Simulation summary

tetragonal SnHfO₄ (space group P4̄2₁m) / LAK / electron effective mass m* 0.42 m_0
monoclinic Mg₆SnZnSe₈ (space group C2/m), -3% (001) biaxial strain / GLLB-SC / electron effective mass m* 0.33 m_0
trigonal InGa₂Al₃Sb₆ (space group P31m), uniaxial [0001] strain of -1.2% / DFT (PBE) (remark: doubtful: the gap is so narrow that the bands may be inverted) / electron effective mass m* 0.04 m_0
cubic Pb₂HfZrO₆ (space group Fm3̄m), lattice fixed to that of Pb₂HfTiO₆ / DFT (PBE) / electron effective mass m* 0.25 m_0
monoclinic Al₄B₃P₇ (space group Cm) / DFT (PBE) (remark: doubtful) / electron effective mass m* 0.34 m_0
monoclinic Sc₄In₃N₇ (space group C2/m) / DFT (PBEsol) / electron effective mass m* 0.89 m_0
trigonal CdSn₂SSe₂ (space group P3m1), lattice fixed to that of PbSn₂SSe₂ / DFT (PBEsol) (remark: doubtful: the gap is so narrow that the bands may be inverted) / electron effective mass m* 0.24 m_0
LiAuRe2O8 (space group I-4) / DFT (PBEsol) / electron effective mass m* 0.72 m_0
monoclinic CdMnSe₂ (space group Cm), +0.8% (010) biaxial strain / DFT (PBEsol) / electron effective mass m* 0.16 m_0
monoclinic K₂Na₃Ag₃Se₄ (space group Cm) / AM05 / electron effective mass m* 0.26 m_0
SnGe3Se4 (space group Cm) / rev-vdW-DF2 / electron effective mass m* 0.23 m_0
trigonal Cd₆S₅Se (space group P3m1), -0.8% (101̄0) biaxial strain / DFT (PBEsol) / electron effective mass m* 0.11 m_0
HfZrO4 (space group Pc), +2% biaxial strain in the (010) plane / DFT (PBE) / electron effective mass m* 1.94 m_0
Mg5ZnO6 (space group Cmmm) / DFT (PBE) / electron effective mass m* 0.32 m_0
cubic Cs₂PdF₆ (space group Fm3̄m), uniaxial [111] strain of -2% / WC / electron effective mass m* 3.73 m_0
α-GeSe (space group Pnma), +1.5% uniaxial strain along [001], other dimensions held / rSCAN (remark: doubtful) / electron effective mass m* 0.26 m_0
rhombohedral ordered In₀.₄Al₀.₆As (space group R3m), under biaxial strain of +3% in the (0001) plane, other dimensions fixed / LAK / electron effective mass m* 0.07 m_0
orthorhombic La₃TaO₇ (space group C222₁) / DFT (PBEsol) (remark: doubtful) / electron effective mass m* 1.27 m_0
ZrO2 (space group Pca21) / LAK (remark: doubtful) / electron effective mass m* 2.04 m_0
h-boron nitride, -2% (0001) biaxial strain / GFN1-xTB (tight binding) / electron effective mass m* 0.70 m_0
TaNbS5 (space group Cm) / mBJ / electron effective mass m* 0.71 m_0
trigonal Ga₆PAs₅ (space group P3m1) / DFT (PBEsol) / electron effective mass m* 0.04 m_0
trigonal GaB₂N₂P (space group P3m1), at 10 gigapascals / DFT (LDA) / electron effective mass m* 0.40 m_0
orthorhombic Ti₂N₂Se (space group Cmc2₁) / DFT (PBE) / electron effective mass m* 0.90 m_0
Cs2Pt3S2Se2 (space group Fmm2), +1.5% uniaxial strain along [100] / DFT (PBEsol) (remark: doubtful) / electron effective mass m* 0.97 m_0
orthorhombic TiF₂Br₂ (space group Cmmm) / GLLB-SC (remark: doubtful) / electron effective mass m* 1.94 m_0
Y2GeSiO7 (space group Cm) / DFT (r2SCAN) / electron effective mass m* 0.49 m_0
monoclinic ordered Mg₀.₅Zn₀.₅Cl₂ (space group C2/m), under biaxial strain of +1.6% in the (100) plane, other dimensions fixed / PBE+D3(BJ) / electron effective mass m* 0.47 m_0
orthorhombic Mg₂Pb₃S₄Se (space group Imm2), +1% (001) biaxial strain / rev-vdW-DF2 / electron effective mass m* 0.26 m_0
trigonal GeC (germanium carbide) (space group P3m1), -1.5% (0001) biaxial strain / DFT (PBEsol) / electron effective mass m* 0.75 m_0
trigonal ordered Na₀.₅Li₀.₅S (space group P3m1) / PBE+D3(BJ) (remark: doubtful: the differences between the cells may be largely numerical noise or rounding) / electron effective mass m* 0.52 m_0
monoclinic YTaO₄ (yttrium tantalate) (space group P2₁), +2% (001) biaxial strain / DFT (PBEsol) / electron effective mass m* 1.32 m_0